Compound  Symmetry  Case  Functional  Remark  Result
formation of MoNF3* and F* from MoNF4* on the Mo/N-terminated β-Mo2N(001) slab  -  -  harmonic transition-state theory on rev-vdW-DF2  this method missed its lab check on barriers; the barrier may be too low, as DFT didn't follow the whole path  base-10 logarithm of the forward reaction rate constant in s⁻¹ at 200 °C 9.8; base-10 logarithm of the forward reaction rate constant in s⁻¹ at 300 °C 10.3; base-10 logarithm of the forward reaction rate constant in s⁻¹ at 400 °C 10.7; 300 °C reverse rate constant per site at unit coverages, log10(k/s⁻¹) 5.4
gaseous NiOCl  -  name: chlorooxonickel  ωB97M-V//ωB97X-D3(BJ)  spin-contaminated; lacks the spin-orbit correction  positive-ion energy change on relaxing from the neutral's geometry (ion undergoes rearrangement) -0.91 eV
surface reaction CCO_ads → C2_ads + O_ads on single-crystal Mo(111)  -  -  harmonic transition-state theory on optB88-vdW//rev-vdW-DF2  the same calculation in rev-vdW-DF2 missed its lab check on barriers  base-10 logarithm of the forward reaction rate constant in s⁻¹ at 200 °C 6.7; base-10 logarithm of the forward reaction rate constant in s⁻¹ at 300 °C 7.9; base-10 logarithm of the forward reaction rate constant in s⁻¹ at 400 °C 8.7; 300 °C reverse rate constant per site at unit coverages, log10(k/s⁻¹) -2.5
SiF2I2_ads → SiF2I_ads + I_ads on silicon-terminated NiSi2(111)  -  -  RPBE//rev-vdW-DF2  not checked against measurements  reaction energy with each species adsorbed separately -0.96 eV
gas-phase dissociation InMe(OtBu) → InMe + OtBu  -  -  B2GP-PLYP-D3(BJ)//ωB97X-D3(BJ)  not checked against measurements  BDE at 0 K 2.01 eV
hydroxylated β-Ga2O3(010), with 5.8 terminal OH and 5.8 bridging OH per nm², after adsorbing 1.5 HF per nm²  -  1.37 nm² cell  r2SCAN+rVV10  -  number of back bonds broken in the simulation cell 0.0
AlMe2(OiPr) adsorbed on bare Si0.5Ge0.5(100), with buckled dimers (p(2×2))  -  coverage 0.82 per nm², reacted: split into AlC4H10O (on Ge and Si) and CH3 (on Si), 1 Al-C bond opened  ωB97M-V//r2SCAN+rVV10  the same calculation in r2SCAN+rVV10 missed its lab check; one random arrangement of the alloy; counts from the monomer, though the vapour can be largely dimers; other products may be lower  adsorption energy with surface reaction, referenced to the gas-phase molecule (exothermic negative) -3.50 eV
amorphous InGaZnO4 of low density (4.75 g/cm³)  -  In atom (bonded to 6 O at 2.08 to 2.32 Å), defect-free, quenched sample 8  HSE06 on r2SCAN geometries  such values missed their lab check, which had only other elements; a learned potential made the glass  ¹¹⁵In C_Q 183 MHz
(La, H) co-doped anatase TiO2 (2 La_Ti + 2 H_i in 8 f.u.)  -  most stable ordering identified (P-1), optimized at zero stress, undistorted anatase axes labeled so that a ≤ b, single-domain state at 0 K and fixed strain  GGA-PBEsol  the same calculation in r2SCAN+rVV10 missed its lab check; the anatase cell is partly reconstructed  average static dielectric constant 23.6; static dielectric constant along a 26.9; zero-frequency dielectric constant for E ∥ b 26.9; εc(0) 17.0
Wulff-shaped particle of tetragonal (P42/nmc) HfO2  -  bare, from bulk and surface energies alone  LDA on r2SCAN+rVV10 geometries  the same calculation in r2SCAN+rVV10 missed its lab check; rough under about 2 nm  equivalent sphere diameter below which it is more stable than the monoclinic (P21/c) phase (at that phase's density) 0.86 nm
Ru (ruthenium)  No. 194  freestanding 2.99 nm thick membrane with (0001) surface orientation, made, slab of 14 atomic layers, ordered N adlayer (7.9 atoms/nm²) on the top surface, 300 K, transport along [11-20]  RPBE on rescaled r2SCAN geometries  not checked against measurements  conductance per unit width in the ballistic limit (Fermi energy shifted by -0.2 eV) 45.7 G₀/nm; conductance per unit width in the ballistic limit (Fermi energy shifted by -0.1 eV) 47.6 G₀/nm; conductance per unit width in the ballistic limit (Fermi energy shifted by +0.1 eV) 49.4 G₀/nm; conductance per unit width in the ballistic limit (Fermi energy shifted by +0.2 eV) 51.3 G₀/nm
otherwise hydrogen-terminated Si(110) surface  -  band of the bend of SiH bonded to Ge and two Si (2 modes per cell) at the reacting site before the step SiH4(g) → SiH3* + H* (at two bonded surface atoms (bare Ge and bare Ge)), in-plane cell area of 1.3 nm²  r2SCAN+rVV10  -  ω_harm (intensity-weighted mean) 620 cm^-1; harmonic wavenumber ν̃ of the deuterated analogue (D instead of H) 459 cm^-1
gaseous GeMe3(OSiH3)  -  name: trimethyl(siloxy)germane  ωB97M-V without VV10//ωB97X-D3(BJ)  not checked against measurements  orientationally averaged static electronic polarizability 14.4 Å³
β-silicon nitride  -  antisite Si on the N sublattice (Si_N), N site, CN = 3 (Si), d_avg = 1.73 Å, M = 0 μB (q = +1), 1 μB (q = 0)  DD-r2SCAN  one charge is never the lowest (negative U); such barriers missed their lab check, and real ones can be far lower  Eb,n (classical, CC diagram, q = +1 before capture) 1.20 eV; Marcus activation energy for electron capture by the defect in charge state +1 0.33 eV
Mn solute at the Σ13(510)[001] symmetric tilt grain boundary of fcc Cu  -  substituted for Cu, areal solute concentration 3.07 atoms/nm²  LDA + Landauer transport  the same calculation in r2SCAN missed its lab check on pure metals' clean boundaries; what a magnetic solute adds depends strongly on the functional; may not be converged  specific resistance for spin-up electrons 0.255 fΩ m²; specific resistance of the spin-down channel 0.448 fΩ m²
GaAs (gallium arsenide)  No. 216  ordered alloy with antimony at a site fraction x = 1/4 on the arsenic sublattice, charge-neutral Ga4As3Sb cell with P-43m symmetry, sheared on the (111) plane in the [11-2] direction, remaining stresses relaxed to zero  RPBE  -  Cauchy shear stress at 1.4% shear strain 0.40 GPa; Cauchy shear stress at 3.5% shear strain 0.99 GPa; Cauchy shear stress at 7% shear strain 1.86 GPa; Cauchy shear stress at 10.5% shear strain 2.62 GPa; Cauchy shear stress at 14% shear strain 3.24 GPa; Cauchy shear stress at 17.5% shear strain 3.74 GPa
reactant complex of the gas-phase abstraction Ru(dmbd)(CO)3 + NH2 → Ru(CH3C(CH2)C(CH2)CH2)(CO)3 + NH3  -  doublet; dmbd: 2,3-dimethylbutadiene  PW6B95-D3(BJ)//ωB97X-D3(BJ)  not checked against measurements  relative enthalpy at 298 K (vs. separated reactants) -13.7 kJ/mol
hydroxylated (-111) face of monoclinic-phase ZrO2 bearing 4.5 bridging OH groups per square nanometer  -  surface O atom (bonded to H and 2 Zr; donating an H bond to O; 0.3 Å below the adsorbate-free surface's top heavy atom) beside intact adsorbed HCOOH, θ = 0.75 nm⁻²  HSE06 ΔSCF on r2SCAN+rVV10 geometries  its lab check passed, but had no case like this; at best metastable, as a reacted form is lower; a bond of the surface opens  EB(O 1s) (adsorbate-free surface E_vac = 0, calibrated to one experimental line) 535.34 eV; O 1s BE shift from the substrate signal 0.71 eV
CaGe2Li  No. 62  relaxed using the r2SCAN functional, b the shortest axis and c the longest  r2SCAN + spin-orbit coupling  -  ballistic conductance per unit area across the (001) plane 0.183 ×10¹⁵ S/m²; ballistic conductance per unit area across the (100) plane 0.200 ×10¹⁵ S/m²; ballistic conductance per unit area across the (010) plane 0.335 ×10¹⁵ S/m²; ballistic conductance per unit area across the (110) plane 0.332 ×10¹⁵ S/m²; ballistic conductance per unit area across the (101) plane 0.191 ×10¹⁵ S/m²; ballistic conductance per unit area across the (011) plane 0.325 ×10¹⁵ S/m²
reaction Ir(CH2CHCH2)3(g) + AlH(CH3)2(g) → IrAl(s) + 11/2 C2H4(g)  -  -  optB88-vdW//rev-vdW-DF2  this method missed its lab check, putting depositions too far uphill  ΔE_elec of reaction -1.46 eV; reaction free energy at 200 °C with each gas at 1 bar -3.95 eV; reaction free energy at 300 °C with each gas at 1 bar -4.46 eV; reaction free energy at 400 °C with each gas at 1 bar -4.95 eV
V_O–N complex near the a-Al2O3/a-InGaZnO4 interface  -  z = 1.5 Å into amorphous InGaZnO4, with z = 0 at interface 1  HSE  one site in one model; a nearby site is lower; a lower state of another sort isn't counted; a lower structure may be missing; not checked against measurements  nitrogen binding energy (positive when bound, relative to the free atom) for a charge-conserving reaction at q = +2 2.69 eV
Ge(GeH3)2(SiH3)-H + HF2⁻ (aqueous Ge-H cleavage, SiGe cluster model)  -  3 more waters included explicitly, 1 mol dm⁻³ etchant, proceeds directly with no adduct  ωB97M-V/SMD//B3LYP-D4  this method missed its lab check; ωB97M-V's barriers for Ge and SiGe are far above those from measured etch rates  Gibbs energy of activation at 25 °C taken as the largest increase from the reactants or any preceding minimum 134.3 kJ/mol; log10 of the Eyring rate constant per bond (s⁻¹) at 25 °C and 1 M etchant -10.7; log_10 of the per-bond second-order Eyring rate constant (M⁻¹ s⁻¹) at 25 °C in the dilute limit -10.7
reaction Rh(acac)2* + O* → Rh(acac)* + CH3C(O)2CHC(CH3)O* on Rh(211)  -  acac: acetylacetonate  rev-vdW-DF2  DFT didn't follow the whole path; further bonds break past the saddle  transition-state Rh–O bond length for the bond being broken 3.45 Å; carbon-oxygen distance in the activated complex (bond being formed) 1.94 Å; magnitude of the imaginary frequency at the transition state in the rigid-slab approximation 449 cm^-1; total net Bader charge of the adsorbed species in the TS geometry -1.17 e; ΔZPE‡ (forward) -0.03 eV
SiH3(NiPr2) adsorbed on bare NiSi(010), in the setting Pnma, whose b is the shortest axis  -  coverage 0.89 per nm², intact  vdW-DF2  not checked against measurements; the thin slab distorts; the surface is metastable, as it has a lower form  binding energy to the surface (negative if bound) -0.60 eV
amorphous Ga-Zn-O with Ga:Zn = 1:2  -  Zn atom (bonded to 4 O at 1.92 to 2.04 Å), quenched, defect-free, sample ID 2  r2SCAN with semicore states  such values missed their lab check; a learned potential made the glass  ⁶⁷Zn NMR quadrupolar coupling parameter C_Q 19.7 MHz
amorphous indium gallium oxide (In:Ga = 1:2 in atomic ratio) with interstitial oxygen  -  peroxide dumbbell when relaxed at charge 0, O–Ga bonds of 1.90/2.05 Å at one end and 1.97/2.01 Å at the other, εF at CBM, vs. ½O2  HISS  a learned potential made the glass; not checked against measurements, and a related check on crystals missed; one site in one model; includes a lasting rearrangement of the glass  formation energy of the defect in the 0 charge state 1.30 eV
the asymmetric 52.2° grain boundary (5 -11 3)/(-5 -9 7) (Σ31) in fcc Al  -  -  PBEsol + Landauer transport  the same calculation in r2SCAN missed its lab check  resistance–area product (RA) 0.308 fΩ m²; 1 − T̄ for electrons incident from the (5 -11 3) grain (T̄ = mean transmission probability) 32.3 %; 1 − T̄ for electrons incident from the (-5 -9 7) grain (T̄ = mean transmission probability) 30.7 %; conductance per area from the Landauer formula 1.021 ×10¹⁵ S/m²
free pair of neutral chlorine and zinc atoms  -  lowest-energy electronic solution found, head-on encounter, energy as ECM  scalar-relativistic r2SCAN  not checked against measurements  turning-point distance for a collision energy of 1000 eV 0.4982 Å; turning-point distance for a collision energy of 3000 eV 0.3309 Å
gaseous GaMe2(StBu)⁻  -  doublet, anion of: (tert-butanethiolato)dimethylgallium  ωB97X-D3(BJ)  -  Ga Hirshfeld charge 0.10 e; net Hirshfeld charge of each methyl (CH3) ligand -0.32 e; Hirshfeld charge on the tert-butanethiolato ligand -0.46 e; unpaired spin population on gallium from Hirshfeld analysis 0.66; Hirshfeld spin population on each methyl ligand 0.1; Hirshfeld spin population on the tert-butanethiolato ligand 0.15
perovskite SrTiO3 with 1 Nb for Ti and 1 N for O in 8 formula units  -  lowest arrangement found, stress-free, space group P1, pseudocubic axes a ≤ b ≤ c  GGA-PBEsol  not checked against measurements; omits the quantum motion that keeps real SrTiO3 non-polar; includes local shifts around the defects  mean Ti polar displacement ⟨ua⟩ 0.039 Å; mean Ti polar displacement ⟨ub⟩ 0.054 Å; avg. Ti polar shift ∥ c 0.093 Å
amorphous In-Ga oxide (In:Ga = 2:1)  -  In atom (with a share of the trapped electrons; neighbours O at 2.08, 2.12 and 2.22 Å; nearest metal In at 2.79 Å; 1.71 Å from the defect) at an O vacancy (charge 0; the missing O was bonded to 3 In and 1 Ga; nearest metals In at 1.7 Å, In at 2.0 Å, Ga at 2.2 Å, In at 2.7 Å and Ga at 3.3 Å)  r²SCAN  a learned potential made the glass; includes a lasting rearrangement of the glass  gain ΔNs in sphere-integrated s-state occupation, referenced to the same atom in the defect-free system 0.17
clean NiAl(110) slab  -  S atom (bonded to C, and to Al and Ni of the surface) of intact adsorbed COS, θ = 1.08 nm⁻²  PBEsol ΔSCF on r2SCAN+rVV10 geometries  not checked against measurements; at best metastable, as a reacted form is lower  S 2p3/2 binding energy shift relative to S bonded to C in gas-phase COS (work function of the adsorbate-free surface added) -3.82 eV